Calculations on TaW3 (Cmmm) with PBE yield a formation enthalpy of -0.06 eV atom⁻¹.
Calculations on YScInN₃ (P-3m1, #164) (ordered P-3m1 structure with 33% unlike-atom pairs) with PET-OMat-S (machine-learned potential) yield a formation enthalpy of -1.13 eV atom⁻¹.
Calculations on MgCdIn4O8 (F-43m) with PBE yield a formation enthalpy of -1.66 eV atom⁻¹.
Calculations on ordered NbAs₀.₅P₁.₅ (Cm, #8) with PBE yield a formation enthalpy of -0.67 eV atom⁻¹.
With PBEsol, we obtain for rutile TaO₂ (P4₂/mnm, #136) (remark: doubtful: it includes the strain energy of another functional's geometry) a formation enthalpy of -2.68 eV atom⁻¹.
Calculations on Pr₃Ni₄Pb₄ (Immm, #71) with PBE yield a formation enthalpy of -0.26 eV atom⁻¹.
With PBE, we obtain for HoFe₂Ni₄Al₆ (Immm, #71) a formation enthalpy of -0.48 eV atom⁻¹.
Calculations on AuBi₃ (P4/mmm, #123) with rSCAN (remark: doubtful: it includes the strain energy of another functional's geometry) yield a formation enthalpy of 0.16 eV atom⁻¹.
Calculations on Cu₂InAlO₄ (P-3m1, #164) with PW91 yield a formation enthalpy of -1.52 eV atom⁻¹.
Calculations on Ru₂PbSi (P2₁, #4) with MACE-MPA-0 (machine-learned potential) yield a formation enthalpy of 0.05 eV atom⁻¹.
Calculations on CaMnFeAs₂ (I-4m2, #119) with PBEsol yield a formation enthalpy of -0.56 eV atom⁻¹.
Calculations on CoCu (R-3m, #166) with SevenNet-0 (machine-learned potential) yield a formation enthalpy of 0.13 eV atom⁻¹.
Calculations on Ruddlesden-Popper Sr₂HfO₄ (I4/mmm, #139) with PBEsol yield a formation enthalpy of -3.26 eV atom⁻¹.
Calculations on CoRu (P3m1, #156) with PBE (remark: doubtful) yield a formation enthalpy of 0.19 eV atom⁻¹.
Calculations on Mg3BiPAs2 (P-6m2) with r²SCAN yield a formation enthalpy of -0.26 eV atom⁻¹.
Calculations on Ba₁₀InAl₁₀Pb (Pmm2, #25) with PBE (remark: doubtful: it includes the strain energy of another functional's geometry) yield a formation enthalpy of -0.32 eV atom⁻¹.